{"formula": "bare Mo(110)", "case": "band of the antisymmetric N-C stretch of CH bonded to two C and N (mixed with the rock of CH3 bonded to C; C-C stretch of CH3 bonded to C; one mode per cell) at the reacting site after the step SiH3(NiPr2) → SiH3* + NiPr2*, 1.1 nm² cell", "xc": "DFT (PBEsol)", "remark": "the product may have lower forms", "mean length of the bonds involved in the stretch [angstrom]": 1.489}
{"formula": "gaseous ZnCl2(NH3)", "case": "name: amminedichlorozinc", "xc": "binary-encounter-Bethe (BEB) theory on Hartree-Fock orbitals with an ωB97M-V threshold", "remark": "not checked against measurements", "total ionization cross section at an incident electron energy of 12 eV [Å²]": 0.385}
{"formula": "the gas-phase ligand exchange WH3F3 + SiH4 → WH4F2 + SiH3F", "xc": "r²SCAN-D4//ωB97X-D3(BJ)", "remark": "not checked against measurements", "enthalpy barrier at 298 K with respect to the free reactants on the singlet potential energy surface [kJ mol⁻¹]": 35.1}
{"formula": "vanadium nitride", "sg": "P-6m2, #187", "case": "silver diffusion via vacancies, substitutional on the N site, paired with V_N", "xc": "RPBE on r²SCAN geometries", "remark": "not checked against measurements; an upper bound; activation energies built on it missed their lab check", "migration barrier within the (001) plane [eV]": 3.02, "upper limit on the migration energy for diffusion in all three dimensions [eV]": 3.44, "highest saddle-point energy for solute jumps, relative to the most stable solute–vacancy pair [eV]": 1.23}
{"formula": "iridium monosilicide", "sg": "Pnma, #62", "case": "interstitial chlorine, P_HCl = P_H₂ = 1 bar, solid solution only, compounds not considered", "xc": "RPBE on rescaled r²SCAN geometries", "remark": "not checked against measurements; the small cell strains the interstitial, raising its energy", "base-10 logarithm of the solid solubility of chlorine at 100 °C in atoms per matrix atom": -84.2, "base-10 logarithm of the solid solubility of chlorine at 400 °C in atoms per matrix atom": -48.9, "base-10 logarithm of the solid solubility of chlorine at 800 °C in atoms per matrix atom": -32.5}
{"formula": "(10-14)-oriented MgCl₂ surface", "case": "ligand transfer Cl* + Hdmae → dmae* + HCl (dmae = 2-dimethylaminoethoxide), which hands dmae to a top Mg atom (originally bonded to 5 Cl), 1.56 nm² surface cell", "xc": "r²SCAN+rVV10", "remark": "the product has a lower form", "change in zero-point energy from the separated reactants to the separated products [eV]": -0.15}
{"formula": "hydroxylated monoclinic HfO2(-111), with 2.3 terminal OH and 2.3 bridging OH per nm²", "case": "band of the bend of OH bonded to two Hf (the highest in wavenumber of 5 such; one mode per cell) at the reacting site before the step O-H* + RuCp2 → O-Ru(C5H5)* + CpH, 1.3 nm² cell", "xc": "DFT (PBEsol)", "remark": "such values missed their lab check in r2SCAN+rVV10", "harmonic frequency [cm⁻¹]": 1146}
{"formula": "monoclinic zirconium dioxide", "case": "gallium at the zirconium position, net spin moment: 1 μB for charge 0, 0 μB for charge -1", "xc": "HSE06 hybrid DFT", "remark": "the same atoms are lower as another defect; the host also self-traps holes; such energies were too low in their lab check", "Franck-Condon photoionization energy for hole release from charge 0 [eV]": 2.24}